Simulation summary

crystal  case  theory  remark  s-orbital spin population in the atom's PAW sphere [electrons]  α minus β p-electron population in the atom's PAW sphere [electrons]  d contribution to the atomic spin moment inside the PAW sphere [electrons]
a-InGaZnO₄ at a low density of 4.75 g/cm³  In atom (neighbours O at 2.10, 2.11, 2.14, 2.21 and 2.38 Å; nearest metal Zn at 2.75 Å; 5.88 Å from the defect) at an O vacancy holding one H (charge 0; as H on metal; the missing O was bonded to 2 In and 1 Ga; nearest metals Ga at 1.6 Å, In at 2.3 Å, In at 3.2 Å, Ga at 3.3 Å and In at 3.6 Å)  HSE06 on r2SCAN geometries  a learned potential made the glass; this form is never the stable one in HSE06  0.004  0.003  0.001